Calculated properties

| crystal | system | functional | remark | result |
|---|---|---|---|---|
| zinc-blende ZnSe | Si dopant on a Zn site | DD-RSH-CAM | - | distance from the Si atom to its nearest neighbour, Se (charge +2) 2.29 Å; displacement of the Si atom from the lattice site (charge +2) 0.01 Å; distance from the Si atom to its nearest neighbour, Se (charge 0) 2.52 Å; displacement of the Si atom from the lattice site (charge 0) 0.43 Å |
| bare Co(0001) surface relative to amorphous HfO2 with 6.7 OH nm⁻² | initial uptake of tetrakis(dimethylamido)hafnium after the inhibitor (dimethylamino)trimethylsilane (100 Pa; a full layer wherever it stays), precursor partial pressure 10 Pa | transition-state theory on r2SCAN+rVV10 (no better than guessing on published processes) | this method missed its lab check on sticking probabilities; first steps on ideal surfaces, not a film's selectivity; one patch of a glass that a learned potential made; the limits are for a further step that takes 1 s or no time; this approach missed its lab check on selectivity; uptake on Co(0001) may be too high; uptake on HfO2 is rough | lower limit of log10 of the uptake rate on Co(0001) over that on HfO2 (150 °C) -7.2; lower limit of log10 of the uptake rate on Co(0001) over that on HfO2 (250 °C) -5.4; upper limit of log10 of the uptake rate on Co(0001) over that on HfO2 (150 °C) 5.8; upper limit of log10 of the uptake rate on Co(0001) over that on HfO2 (250 °C) 5.2 |
| the asymmetric 52.2° grain boundary (3 -4 0)/(2 -11 10) (Σ75) in fcc Au | - | r2SCAN + Landauer transport | this method missed its lab check; may depend on the cell's size; may not be converged | specific resistance 0.242 fΩ m²; mean electron reflection probability (incident from the (3 -4 0) grain) 18.1 %; mean electron reflection probability (incident from the (2 -11 10) grain) 17.6 %; Landauer conductance per area 0.7386 ×10¹⁵ S/m² |
| clean α-Al2O3(0001) surface | ordered monolayer of the carboxylic acid C19H38O2 (R-COOH → RCOO* + H*, R = octadecyl, H* on a surface anion), 3.41 molecules/nm², 2 per cell | optB88-vdW on rev-vdW-DF2 geometries | this kind of calculation missed its lab check; such changes were mostly too negative | change in work function on coating (the step in the vacuum level, with no band bending) -0.76 eV |